[DFT-LDA] Mg17Ba2 (R-3m), Ba-site Sr (Sr_Ba), 1/4 substitution (remark: doubtful: it includes the strain energy of another functional's geometry): substitution energy = 0.20 eV
[MACE-MPA-0 (machine-learned potential)] Sc3Cu2Zn3 (P-62m), Al substituting for Zn, 1 in 9: substitution energy = -0.30 eV
[GGA-PBEsol] HfY2CaP4 (P2/m), Hf-site Sc (Sc_Hf), 1/4 substitution: substitution energy = 0.12 eV
[HSE] Zr5Sb3As (P63/mcm), Sb-site In (In_Sb), 1/12 substitution: substitution energy = 0.42 eV
[HSE] Cu4PtNb (F-43m), Cu-site Au (Au_Cu), 1/16 substitution: substitution energy = 0.49 eV
[MACE-MPA-0 (machine-learned potential)] In2CuAu9 (P4/mmm), Au-site Co (Co_Au) (site 4 of 4), 1/18 substitution: substitution energy = 0.84 eV
[GGA-PBEsol] chalcopyrite AlCuTe2, Cu-site Sn (Sn_Cu), 1/10 substitution (remark: doubtful): substitution energy = 2.15 eV
[r²SCAN] CuRbTe3 (C2/c), Cu-site Zn (Zn_Cu), 1/6 substitution: substitution energy = -0.46 eV
[r2SCAN+D4] spinel Mg2SiO4, Si-site Zn (Zn_Si), 1/8 substitution: substitution energy = 9.11 eV
[PET-OMat-S (machine-learned potential)] α′-Ga2S3 (Cc), Ga-site Li (Li_Ga) (site 1 of 2), 1/24 substitution: substitution energy = 0.85 eV
[HSE] AlZr4N3 (P63/mmc), N-site C (C_N) (site 1 of 2), 1/18 substitution: substitution energy = 1.30 eV
[N12] MgCd5SeTe5 (Pm), Br substituting for Se, 1 in 4 (remark: doubtful: it includes the strain energy of another functional's geometry): substitution energy = 0.62 eV
[MACE-MPA-0 (machine-learned potential)] Hg2SeTe (I-42d), S substituting for Te, 1 in 8: substitution energy = 0.22 eV
[PET-MAD-S 1.6 (machine-learned potential)] PdRuLaSi2 (I-4m2), La-site Y (Y_La), 1/9 substitution: substitution energy = -0.06 eV
[r²SCAN] AlCu2PtSc4 (R-3m), Cu-site Ag (Ag_Cu), 1/8 substitution: substitution energy = 0.04 eV
[GGA-PBEsol] InAl2As3 (Cc), Ti substituting for Al (site 1 of 2), 1 in 12: substitution energy = 0.88 eV
[GGA-PBEsol] famatinite-type Cu3SbSe4, Sb-site P (P_Sb), 1/4 substitution: substitution energy = 0.37 eV
[PET-OMat-S (machine-learned potential)] AlMo5Nb6 (C2/m), Nb-site Sc (Sc_Nb) (next to 2 Al, 6 Mo and 6 Nb), 1/12 substitution: substitution energy = 0.52 eV
[HSE] Ba2GeAs2 (P21/c), Sb substituting for Ge, 1 in 8 (remark: doubtful: it includes the strain energy of another functional's geometry): substitution energy = 0.59 eV
[MACE-MPA-0 (machine-learned potential)] NbBa5N4F2 (Amm2), N-site C (C_N) (4-fold site), 1/16 substitution: substitution energy = 2.69 eV
[DFT-LDA] Al7InAs8 (R3m), Al-site Ga (Ga_Al) (site 2 of 7), 1/21 substitution (remark: doubtful: it includes the strain energy of another functional's geometry): substitution energy = 0.37 eV
[HSE] Pt2Mg (I41/amd), Mg-site Al (Al_Mg), 1/8 substitution: substitution energy = -0.66 eV
[r²SCAN] In3Au2PtSc3 (P31m), In-site Mg (Mg_In), 1/9 substitution: substitution energy = 0.35 eV
[r²SCAN] AlInMgO4 (Cm), Al-site Cd (Cd_Al) (4-fold site), 1/4 substitution: substitution energy = 5.79 eV
[HSE06+D3(BJ)] BiSb3Te3 (C2/m), S substituting for Te (next to 3 Sb), 1 in 18: substitution energy = -0.04 eV
[r²SCAN] rock-salt ScSe, Se-site Te (Te_Se), 1/16 substitution: substitution energy = 1.27 eV
[DFT-LDA] TaIrSi (Pnma), Pb substituting for Ir, 1 in 8 (remark: doubtful: it includes the strain energy of another functional's geometry): substitution energy = 6.23 eV
[PET-OMat-S (machine-learned potential)] Mn3N2 (P4/mmm), N-site C (C_N), 1/16 substitution: substitution energy = 0.91 eV
[r²SCAN] ZrTiCSe (P63mc), B substituting for C, 1 in 8: substitution energy = 0.64 eV
[DFT-LDA] RhSbS3, Sn substituting for Rh in a sheet, 1 in 8 (remark: doubtful: it includes the strain energy of another functional's geometry): substitution energy = 0.51 eV
[PET-OMAD-S (machine-learned potential)] La2InGe2 (P4/mbm), Pb substituting for In, 1 in 6: substitution energy = 0.21 eV
[r2SCAN+rVV10] Y12In3Al (P4/mmm), Sn substituting for In (site 2 of 2), 1 in 6: substitution energy = -0.53 eV